We ran DFT-r2SCAN on Cu<sub>2</sub>CdSiS<sub>4</sub> (Ama2, no. 40) and found that its D(E) averaged from about 0.4 eV below to about 0.4 eV above E<sub>F</sub> is 0.213 states/eV per atom.
We ran DFT-PBEsol on FrKCuAuTe<sub>2</sub> (P3m1, no. 156) and found that its average volume per atom is 32 Å^3/atom.
When HfZrSn<sub>2</sub>S<sub>4</sub>Se<sub>4</sub> (C2/m, no. 12) (at the lattice parameters of HfZrTi<sub>2</sub>S<sub>4</sub>Se<sub>4</sub>) is calculated with rev-vdW-DF2, the D(E) averaged from about 0.4 eV below to about 0.4 eV above E<sub>F</sub> is 0.110 states/eV per atom.
When RuCoSi<sub>4</sub> (R-3m, no. 166) is calculated with DFT-r2SCAN, the average volume per atom is 14 Å^3/atom.